Calculated properties

When N_i in Pd [Fm-3m, #225] (NH3/H2 atmosphere at 1 bar per gas, in the absence of compound formation) is calculated with PBEsol on rescaled r2SCAN geometries (remark: the same calculation in r2SCAN missed its lab check on heats of solution; run without spin, though r2SCAN would give the crystal moments), the common logarithm of the equilibrium N-to-host atom ratio in solid solution at 100 °C is -25.6, the common logarithm of the equilibrium N-to-host atom ratio in solid solution at 400 °C is -13.5 and the common logarithm of the equilibrium N-to-host atom ratio in solid solution at 800 °C is -7.7.